When the reaction MoCp2* + O* → Mo(cyclo[CCHCHCHCH])(Cp)* + OH* on Mo(110) is calculated with harmonic transition-state theory on rev-vdW-DF2 (remark: this method missed its lab check on barriers), the log10 of the forward rate coefficient in s⁻¹ per surface site at 200 °C, for unit coverages of the reactants is -2.0, the log10 of the forward rate coefficient in s⁻¹ per surface site at 300 °C, for unit coverages of the reactants is 0.6, the log10 of the forward rate coefficient in s⁻¹ per surface site at 400 °C, for unit coverages of the reactants is 2.5 and the log10 of the reverse rate constant in s⁻¹ at 300 °C, per site at unit coverages is 5.0. When PF3* dissociation to PF2* + F* on the CoAl(110) surface exposing both Al and Co is calculated with harmonic transition-state theory on r2SCAN+rVV10//rev-vdW-DF2 (remark: the same calculation in rev-vdW-DF2 missed its lab check on barriers; the slab's lower magnetic state isn't used), the log10 of the forward rate coefficient in s⁻¹ at 200 °C is 2.8, the log10 of the forward rate coefficient in s⁻¹ at 300 °C is 4.6, the log10 of the forward rate coefficient in s⁻¹ at 400 °C is 5.9, the log10 of the reverse rate constant in s⁻¹ at 300 °C, per site at unit coverages is 0.3 and the log10 of the fraction of gas-phase collisions with the surface that lead to reaction at 300 °C is 0.0. We ran harmonic transition-state theory on r2SCAN+rVV10//rev-vdW-DF2 on the reaction SiBr2N(CH3)2* → SiBrN(CH3)2* + Br* on Si-terminated TaSi2(10-12) (remark: the same calculation in rev-vdW-DF2 missed its lab check on barriers) and found that its log10 of the forward rate coefficient in s⁻¹ at 200 °C is 8.1, its log10 of the forward rate coefficient in s⁻¹ at 300 °C is 9.0, its log10 of the forward rate coefficient in s⁻¹ at 400 °C is 9.6 and its log10 of the reverse rate constant in s⁻¹ at 300 °C, per site at unit coverages is 4.8. When surface decomposition of COH* to CO* + H* on the Si termination of tetragonal-phase WSi2(112) is calculated with harmonic transition-state theory on RPBE//rev-vdW-DF2, the log10 of the forward rate coefficient in s⁻¹ at 200 °C is 6.9, the log10 of the forward rate coefficient in s⁻¹ at 300 °C is 7.9 and the log10 of the forward rate coefficient in s⁻¹ at 400 °C is 8.7. We ran harmonic transition-state theory on r2SCAN+rVV10//rev-vdW-DF2 on the IrCl(CO)3 + AlH3 → Ir(CO)3 + AlH3Cl reaction with all species adsorbed on Al/Ir-terminated IrAl(110) (remark: the same calculation in rev-vdW-DF2 missed its lab check on barriers; a bond is so stretched that an adsorbate may be little more than its pieces; the path may rise further; the barrier may be far too high, as the path may not begin at the reactant's lowest pose; only an estimate, as no saddle converged) and found that its log10 of the forward rate coefficient in s⁻¹ per surface site at 200 °C, for unit coverages of the reactants is 0.5, its log10 of the forward rate coefficient in s⁻¹ per surface site at 300 °C, for unit coverages of the reactants is 2.6, its log10 of the forward rate coefficient in s⁻¹ per surface site at 400 °C, for unit coverages of the reactants is 4.1 and its log10 of the reverse rate constant in s⁻¹ at 300 °C, per site at unit coverages is -6.0. We ran harmonic transition-state theory on r2SCAN+rVV10//rev-vdW-DF2 on C–N bond scission of adsorbed CN to C* and N* on Ru(10-11) (remark: the same calculation in rev-vdW-DF2 missed its lab check on barriers) and found that its log10 of the forward rate coefficient in s⁻¹ at 200 °C is 0.6, its log10 of the forward rate coefficient in s⁻¹ at 300 °C is 2.8, its log10 of the forward rate coefficient in s⁻¹ at 400 °C is 4.4 and its log10 of the reverse rate constant in s⁻¹ at 300 °C, per site at unit coverages is -6.6. We ran harmonic transition-state theory on RPBE//rev-vdW-DF2 on the surface reaction RhF2(ads) + H(ads) → RhF(ads) + HF(ads) on Rh(111) (remark: the saddle is only one stage's, and another may be higher; DFT didn't follow the whole path) and found that its log10 of the forward rate coefficient in s⁻¹ per surface site at 200 °C, for unit coverages of the reactants is 5.3, its log10 of the forward rate coefficient in s⁻¹ per surface site at 300 °C, for unit coverages of the reactants is 6.8, its log10 of the forward rate coefficient in s⁻¹ per surface site at 400 °C, for unit coverages of the reactants is 7.8 and its log10 of the reverse rate constant in s⁻¹ at 300 °C, per site at unit coverages is 4.1. When the CHCHCHCHC* → CHCCHCHC* + H* step on the Al-terminated γ-TiAl(110) slab is calculated with harmonic transition-state theory on r2SCAN+rVV10//rev-vdW-DF2 (remark: the same calculation in rev-vdW-DF2 missed its lab check on barriers; the surface itself rearranges; the slab's lower magnetic state isn't used), the log10 of the forward rate coefficient in s⁻¹ at 200 °C is -2.2, the log10 of the forward rate coefficient in s⁻¹ at 300 °C is 0.4, the log10 of the forward rate coefficient in s⁻¹ at 400 °C is 2.3 and the log10 of the reverse rate constant in s⁻¹ at 300 °C, per site at unit coverages is -2.3. We ran harmonic transition-state theory on r2SCAN+rVV10//rev-vdW-DF2 on the surface reaction SiCl3CH3(a) → CH3(a) + SiCl3(a) over Ni-terminated Ni2Si(100) (δ phase, axes b < a < c) (remark: the same calculation in rev-vdW-DF2 missed its lab check on barriers) and found that its log10 of the forward rate coefficient in s⁻¹ at 200 °C is 3.2, its log10 of the forward rate coefficient in s⁻¹ at 300 °C is 4.8, its log10 of the forward rate coefficient in s⁻¹ at 400 °C is 5.9, its log10 of the reverse rate constant in s⁻¹ at 300 °C, per site at unit coverages is 2.4 and its log10 of the fraction of gas-phase collisions with the surface that lead to reaction at 300 °C is -1.3. When CNH(a) → NH(a) + C(a), NbSi2(10-12), Si termination is calculated with harmonic transition-state theory on r2SCAN+rVV10//rev-vdW-DF2 (remark: the same calculation in rev-vdW-DF2 missed its lab check on barriers), the log10 of the forward rate coefficient in s⁻¹ at 200 °C is -1.1, the log10 of the forward rate coefficient in s⁻¹ at 300 °C is 1.5 and the log10 of the forward rate coefficient in s⁻¹ at 400 °C is 3.3. When the decomposition of adsorbed SiIOCH(CH2N(CH3)2)(CH3) to adsorbed dmap and SiI on silicon-terminated NiSi2(111) (dmap: 1-dimethylamino-2-propoxide) is calculated with harmonic transition-state theory on r2SCAN+rVV10//rev-vdW-DF2 (remark: the same calculation in rev-vdW-DF2 missed its lab check on barriers), the log10 of the forward rate coefficient in s⁻¹ at 200 °C is 10.5, the log10 of the forward rate coefficient in s⁻¹ at 300 °C is 10.9, the log10 of the forward rate coefficient in s⁻¹ at 400 °C is 11.1 and the log10 of the reverse rate constant in s⁻¹ at 300 °C, per site at unit coverages is 7.0. We ran harmonic transition-state theory on r2SCAN+rVV10//rev-vdW-DF2 on the reaction Cu(hfac)(cod)* + O* → Cu(CF3C(O)CC(CF3)O)(cod)* + OH* on Cu(111) (cod: 1,5-cyclooctadiene, hfac: hexafluoroacetylacetonate) (remark: the same calculation in rev-vdW-DF2 missed its lab check on barriers; the barrier may be too low, as DFT didn't follow the whole path) and found that its log10 of the forward rate coefficient in s⁻¹ per surface site at 200 °C, for unit coverages of the reactants is 10.8, its log10 of the forward rate coefficient in s⁻¹ per surface site at 300 °C, for unit coverages of the reactants is 11.1, its log10 of the forward rate coefficient in s⁻¹ per surface site at 400 °C, for unit coverages of the reactants is 11.4 and its log10 of the reverse rate constant in s⁻¹ at 300 °C, per site at unit coverages is 6.0.